DFT results

When rhombohedral V2ZrTa3Hf3 (R3) is calculated with DFT-LDA (remark: doubtful: it includes the strain energy of another functional's geometry), the energy of mixing from HfTaZr and HfTaV in the P3m1 structure is -14.23 meV/atom.